Formula, System, Functional, Remark, "Zirconium 3d chemical shift excluding final-state screening, referred to the average photoemission line inside the amorphous ZrO2 film without the defect [eV]"
amorphous Al2O3 with an amorphous ZrO2 overlayer, Zr atom (bonded to 6 O at 1.94 to 2.64 Å; 2.1 Å from the defect's centre; 4.6 Å into the amorphous ZrO2 from the interface) at an O vacancy (charge +1; spin moment 1 μB; 5.7 Å into the amorphous ZrO2 from the interface) in a stack, PBEsol ΔSCF on HSE06 geometries, atoms' shifts narrowly missed their lab check; one small model of the interface, -0.02